Calculations on F on O's site next to F on O's site in HfO2 (Pca21) (charge -1, spin 1/2, on the O site with 3 Hf at a mean 2.10 Å and the O site with 4 Hf at a mean 2.18 Å, about C1 symmetry, nucleus: Hf with 6 O at 2.13 to 2.23 Å and 1 F at 2.30 Å, 3.31 Å from the atom with the most spin) with r2SCAN on HSE06 geometries (remark: this charge is never the stable one; the electron may be partly the host's own) yield a site spin magnetisation (Voronoi-cell integration) of 0.061 electrons. With DD-PBE0 on HSE06 geometries, we obtain for a N–S defect pair (N_P–S_P) in zinc-blende gallium phosphide (charge 0, spin 1/2, about Cs symmetry, nucleus: Ga with 1 N at 2.03 Å and 3 P at 2.39 to 2.42 Å, 3.28 Å from the atom with the most spin, mean of 2 alike) (remark: this charge is never the stable one) a site spin magnetisation (Voronoi-cell integration) of 0.036 electrons. Calculations on Y on Al's site next to Y on Al's site in alpha-Al2O3 (R-3c) (charge -1, spin 1/2, about C1 symmetry, nucleus: Y with 7 O at 2.09 to 3.02 Å, part of the defect, 3.25 Å from the atom with the most spin) with DD-PBE0 on HSE06 geometries yield a site spin magnetisation (Voronoi-cell integration) of 0.257 electrons. Calculations on an Al–Sr defect pair (Al_La–Sr_La) in A-type lanthanum oxide (charge 0, spin 1/2, about C1 symmetry, nucleus: La with 7 O at 2.36 to 2.78 Å, 2.71 Å from the atom with the most spin) with PBEsol on HSE06 geometries (remark: a lower, rearranged state exists) yield a site spin magnetisation (Voronoi-cell integration) of -0.005 electrons. Calculations on a Mg–O defect pair (Mg_Si–O_i) in 4H-silicon carbide (4H polytype, charge +1, spin 1/2, on the quasi-cubic site of Si, about C1 symmetry, nucleus: Si with 4 C at 1.86 to 1.88 Å, 1.86 Å from the atom with the most spin, the lower in isotropic coupling's size of 2 such) with r2SCAN on HSE06 geometries yield a site spin magnetisation (Voronoi-cell integration) of 0.001 electrons. Calculations on a Se–Se defect pair (Se_Si–Se_Si) in diamond cubic silicon (charge +1, spin 1/2, about D3d symmetry, nucleus: Si with 4 Si at 2.35 to 2.37 Å, 3.74 Å from the atom with the most spin, mean of 12 alike) with PBEsol on HSE06 geometries (remark: probably depends on the cell's size; sensitive to the k-mesh) yield a site spin magnetisation (Voronoi-cell integration) of 0.008 electrons. Calculations on Cr substituting for Si (Cr_Si) in sinoite (disilicon dinitride oxide) (charge -2, spin 2, about C1 symmetry, nucleus: Si with 1 O at 1.58 Å and 3 N at 1.74 to 1.75 Å, 2.98 Å from the atom with the most spin) with HSE06 yield a site spin magnetisation (Voronoi-cell integration) of 0.013 electrons, a s-projected spin magnetization within the atom's PAW sphere of 0.002 electrons, a p contribution to the site's PAW-sphere spin magnetisation of 0.003 electrons and a d-orbital spin population in the atom's PAW sphere of 0.003 electrons. With PBEsol on HSE06 geometries, we obtain for the Ti interstitial (Ti_i) in germanium-I (at the measured lattice, charge +2, spin 1, about C3v symmetry, nucleus: Ge with 4 Ge at 2.45 to 2.57 Å and 1 Ti at 2.83 Å, 2.83 Å from the atom with the most spin, mean of 3 alike) a site spin magnetisation (Voronoi-cell integration) of 0.050 electrons. With PBEsol on HSE06 geometries, we obtain for a F–La defect pair (F_O–La_Zr) in ordered Hf0.5Zr0.5O2 (Pc) (polar orthorhombic phase, Hf and Zr in alternate (001) planes, charge -1, spin 1/2, on the O site with 1 Hf and 2 Zr at a mean 2.11 Å, about C1 symmetry, nucleus: Zr with 7 O at 2.07 to 2.22 Å, 3.3 Å from the atom with the most spin) (remark: this charge is never the stable one) a site spin magnetisation (Voronoi-cell integration) of 0.128 electrons. Calculations on a F–vacancy defect pair (F_O–v_Zr) in zircon-type ZrSiO4 (charge 0, spin 1/2, about C1 symmetry, nucleus: Si with 4 O at 1.60 to 1.69 Å, 1.69 Å from the atom with the most spin) with r2SCAN on HSE06 geometries (remark: this charge is never the stable one) yield a site spin magnetisation (Voronoi-cell integration) of -0.010 electrons. With DD-PBE0 on HSE06 geometries, we obtain for vanadium substituting for Ti in anatase (titanium dioxide) (charge +2, spin 1/2, about C1 symmetry, nucleus: Ti with 6 O at 1.84 to 2.07 Å, 2.07 Å from the atom with the most spin) (remark: a lower, rearranged state exists) a site spin magnetisation (Voronoi-cell integration) of -0.024 electrons. With HSE06, we obtain for Ni on Zr's site in monoclinic ZrO2 (P21/c) (charge -2, spin 1, about C1 symmetry, nucleus: Ni with 5 O at 1.98 to 2.27 Å, part of the defect and with the most spin) a site spin magnetisation (Voronoi-cell integration) of 1.767 electrons, a s-projected spin magnetization within the atom's PAW sphere of 0.003 electrons, a p contribution to the site's PAW-sphere spin magnetisation of 0.004 electrons and a d-orbital spin population in the atom's PAW sphere of 1.737 electrons.